r2SCAN+rVV10 gives AlCO4 (#2) a density of 2.51 g/cm³, an energy above competing phases of 57 meV/atom and a cohesive energy of 5.85 eV/atom.